Calculated properties

| Compound | Symmetry | System | Theory | Remark | Result |
|---|---|---|---|---|---|
| La2Cu4Zn2GaSn | C222 | - | PET-MAD-S 1.6 (machine-learned potential) | without LO-TO splitting | top optical phonon 216 cm-1 |
| Ag4TiGeS6 | P1 | - | HSE06 hybrid DFT | - | mean distance from Ti to its 4 nearest neighbours 2.286 Å |
| V4NiPd | Cmmm | -3% biaxial strain in the (001) plane | r2SCAN meta-GGA | - | lowest optical phonon at the zone centre (negative if imaginary) 117.8 cm⁻¹ |
| NiAu2CuSn2 | Immm | +1.5% uniaxial strain along [001] | DFT (PBEsol) | - | volume 17.3 Å³/atom |
| InB3Sb2As2 | Amm2 | - | r2SCAN meta-GGA | - | density of states within about 0.2 eV of the Fermi level 0.167 states/eV per atom |
| LaRhF6 | R-3 | - | DFT (PBEsol) | - | static permittivity 6.1 |
| MoWSi2C4 | P3m1 | - | SG4 | - | volume 11.3 Å³/atom |
| V4Ni | C2/m | -1.5% biaxial strain in the (001) plane | r2SCAN meta-GGA | - | longest distance from Ni to its first shell of neighbours 2.962 Å; strain normal to the (001) plane 1.836 % |